compound; symmetry; system; theory; remark; E_surf [J m-2]
Zr3NO (0001); R-3, No. 148; 20.8 Å film; HSE06; doubtful: it includes the strain energy of another functional's geometry; 1.75
FeCo4Al5; P4/mmm; (110) surface, 4.0 Å film; PBEsol+SOC; -; 2.42
plattnerite (plumbic oxide); -; (001) surface, 3.4 Å film; optPBE-vdW; doubtful: it includes the strain energy of another functional's geometry; 0.87
MgSbSe2Br (010); C2/m, No. 12; 7.9 Å film; r2SCAN; -; 0.36
FePt5Zn4 (110); P4/mmm, No. 123; 7.9 Å film; MACE-MPA-0 (machine-learned potential); -; 1.55
Pd8Au2Te (100); C2/m, No. 12; 20.6 Å film; BLYP; doubtful: it includes the strain energy of another functional's geometry; 0.98
Ti4CuGaN2 (11-20); P-6m2, No. 187; 4.4 Å film; HSE06; doubtful: it includes the strain energy of another functional's geometry; 2.21
disodium acetylide (NaC); Immm, No. 71; (010) surface, 10.8 Å film; HSE06; -; 0.52